DFT results

| formula | space group | functional | remark | formation energy per atom [eV/atom] |
|---|---|---|---|---|
| SnGe<sub>3</sub>Si<sub>2</sub>N<sub>8</sub> | Pm, monoclinic | LAK | doubtful: it includes the strain energy of another functional's geometry | -0.40 |